Calculated properties

Compound, Symmetry, Theory, Result
In2ReH5, "I4mm, No. 107", r2SCAN+rVV10 shifted to the HSE06 gap, refractive index at 589 nm (across c) 3.55; refractive index at 589 nm (along c) 2.61
EuBaPBr, "R3m, No. 160", r2SCAN+rVV10, absorption of a small sphere in water (400 to 700 nm) 8.3 μm²/μm³; absorption of a small sphere in water (700 to 1350 nm) 2.8 μm²/μm³